{"formula": "Ga3 In1 O6", "sg": "R3, rhombohedral", "xc": "HSE06@PBE", "theoretical band gap [eV]": 3.76, "measured": "(In0.25Ga0.75)2O3 (alloy): band gap 4.55 eV (PLD film)"}
{"formula": "Bi1 K1 O6 Ti2", "sg": "P4/mmm, tetragonal", "xc": "optB88-vdW", "theoretical smallest direct gap [eV]": 2.136, "measured": "K0.5Bi0.5TiO3 (alloy, P4mm): optical gap 3.01 eV (ceramic, direct, UV-visible)"}